formula & system & functional & remark & surface density of contacts between the film's N and the electrode's Mo [per nm²] & min. contact length (film N to electrode Mo) [Å] & ⟨d⟩ of N(film)–Mo(electrode) contacts [Å] & surface density of contacts between the film's Al and the electrode's Mo [per nm²] & min. contact length (film Al to electrode Mo) [Å] & ⟨d⟩ of Al(film)–Mo(electrode) contacts [Å] \\
\hline
a shorted capacitor of wurtzite Al0.67Sc0.33N (0001) between Mo(110) electrodes & 8 cation planes thick, ordered alloy with zigzag chains of the rarer cation, bcc Mo strained to fit the film, single domain, with Mg in place of all the outermost cations at its top interface, polarized toward the top interface, at the interface that the polarization points away from & r²SCAN+rVV10 & not checked against measurements; an interface reacted & 19.3 & 2.07 & 2.33 & 13.3 & 2.66 & 2.92 \\